Calculated properties

- LaNi6In6 (Immm, orthorhombic): r²SCAN volume 17 Å³ per atom
- Y2Se2S (C2/m): r²SCAN+rVV10 distance to the next valence band 0.01 eV
- BaCa2LaIn4 (R-3m): r²SCAN mean Bader basin volume (Ba) 28.8 Å³, mean Bader basin volume (Ca) 16.4 Å³, mean Bader basin volume (La) 26.9 Å³, mean Bader basin volume (In) 41.1 Å³
- Tl2AgAlCl6 (P-3m1): r²SCAN+rVV10 electron mass (in the ab plane) 0.69 m_e, electron mass (along c) 0.76 m_e
- Tl5Cu14Se10 (C2/m, monoclinic): r²SCAN mean Bader basin volume (Tl) 30.0 Å³, mean Bader basin volume (Cu) 12.8 Å³, mean Bader basin volume (Se) 25.3 Å³
- half-Heusler ErAuSn: r²SCAN nearest neighbours (Au–Sn) 2.87 Å, nearest neighbours (Er–Au) 2.87 Å
- SrPtF6 (R-3m, rhombohedral): r²SCAN shear modulus 24.6 GPa, Young's modulus 65.6 GPa, Poisson ratio 0.33, density 6.19 g/cm³, hydrostatic bulk modulus 64.7 GPa, universal anisotropy index 1.2
- Sr2Pd3AuSb4 (P-4m2, tetragonal): r²SCAN colour CIELAB (L*) 70, colour CIELAB (a*) 10, colour CIELAB (b*) 7, colour CIELAB (C*) 12